Computed values

Crystal & Space group & Method & Result \\
\hline
tetragonal rubidium plutonium bromide (Rb$_{2}$PuBr$_{6}$) & P4/mnc, No. 128 & r2SCAN+rVV10 shifted to the HSE06 gap & refractive index in the long-wavelength limit 1.87; electronic part of the relative permittivity (ε$_{el}$) 3.49; RI at 589 nm 1.97; static electronic birefringence 0.033; birefringence at 589 nm 0.063; direct absorption onset at α = 1 μm⁻¹ 2.41 eV \\
tetragonal Br$_{2}$Cl$_{4}$Cs$_{2}$Pu & I4/mmm, No. 139 & r2SCAN+rVV10 shifted to the HSE06 gap & refractive index in the long-wavelength limit 1.77; electronic part of the relative permittivity (ε$_{el}$) 3.12; RI at 589 nm 1.80; static electronic birefringence 0.040; birefringence at 589 nm 0.050; ν$_{d}$ 28 \\
monoclinic BaGeLi$_{2}$Se$_{3}$Te & Cm, No. 8 & r2SCAN+rVV10 shifted to the HSE06 gap & refractive index in the long-wavelength limit 2.40; electronic part of the relative permittivity (ε$_{el}$) 5.75; RI at 589 nm 2.57; static electronic birefringence 0.067; birefringence at 589 nm 0.097; direct absorption onset at α = 1 μm⁻¹ 2.88 eV \\
triclinic Br$_{2}$PtSe & P-1, No. 2 & r2SCAN+rVV10 shifted to the HSE06 gap & refractive index in the long-wavelength limit 2.95; electronic part of the relative permittivity (ε$_{el}$) 8.69; RI at 589 nm 3.67; static electronic birefringence 0.622; birefringence at 589 nm 1.310; direct absorption onset at α = 1 μm⁻¹ 1.89 eV \\
KAs4O6I & P6/mmm & r2SCAN+rVV10 shifted to the HSE06 gap & refractive index in the long-wavelength limit 2.05; electronic part of the relative permittivity (ε$_{el}$) 4.21; RI at 589 nm 2.12; static electronic birefringence 0.159; birefringence at 589 nm 0.184; ν$_{d}$ 20 \\
WH2Br6 & C2/c & r2SCAN+U+rVV10 shifted to the HSE06 gap & refractive index in the long-wavelength limit 2.08; electronic part of the relative permittivity (ε$_{el}$) 4.31; RI at 589 nm 2.28; static electronic birefringence 0.201; birefringence at 589 nm 0.375; direct absorption onset at α = 1 μm⁻¹ 1.91 eV \\
Cs2PdIrO6 & P-3m1 & r2SCAN shifted to the HSE06 gap & refractive index in the long-wavelength limit 2.28; electronic part of the relative permittivity (ε$_{el}$) 5.20; RI at 589 nm 2.79; static electronic birefringence 0.607; birefringence at 589 nm 1.245; direct absorption onset at α = 1 μm⁻¹ 2.18 eV \\
rhombohedral potassium zinc fluoride (K$_{4}$ZnF$_{6}$) & R-3c, No. 167 & r2SCAN shifted to the HSE06 gap & refractive index in the long-wavelength limit 1.42; electronic part of the relative permittivity (ε$_{el}$) 2.01; RI at 589 nm 1.42; static electronic birefringence 0.005; birefringence at 589 nm 0.005; ν$_{d}$ 100 \\